orthorhombic LiMoPO<sub>5</sub> [Pnma], +0.5% biaxial strain in the (100) plane / SevenNet-0 (machine-learned potential) / volume: 11.8 Å³/atom
trigonal Cd<sub>3</sub>HgZn<sub>2</sub>Te<sub>6</sub> [P3m1] / DFT (PBE) / lattice constant a: 4.555 Å / lattice constant c: 22.57 Å / density: 5.872 g/cm³ / mean distance to the nearest neighbour: 2.768 Å / shortest distance from Te to its first shell of neighbours: 2.679 Å / longest distance from Te to its first shell of neighbours: 2.861 Å
monoclinic PbSi<sub>5</sub>C<sub>2</sub>Ge<sub>4</sub> [Pm] / GFN1-xTB (tight binding) / volume: 19.8 Å³/atom
HfZr2NbO8 [P2/m] / DFT (PBEsol) (remark: doubtful) / density of states within about 0.4 eV of the Fermi level: 0.332 states/eV per atom